r2SCAN+rVV10 gives MgGaAlTeSe3 (P1) (at 300 K) a lattice thermal conductivity of 6.6 W/(m K), an isotopically pure lattice thermal conductivity of 6.8 W/(m K), a lattice thermal conductivity in 100 nm grains of 3.5 W/(m K), a lattice thermal diffusivity of 4.6 mm²/s, an isochoric heat capacity of 1.43 MJ/(m³ K) and a heat capacity weighted anharmonic linewidth percent of frequency of 0.83.

r2SCAN meta-GGA gives Ca3Cu2O5 (Immm) (at 300 K) a lattice thermal conductivity of 7.8 W/(m K), an isotopically pure lattice thermal conductivity of 7.8 W/(m K), a lattice thermal conductivity in 100 nm grains of 6.0 W/(m K), a lattice thermal diffusivity of 2.7 mm²/s, an isochoric heat capacity of 2.84 MJ/(m³ K) and a heat capacity weighted anharmonic linewidth percent of frequency of 2.4.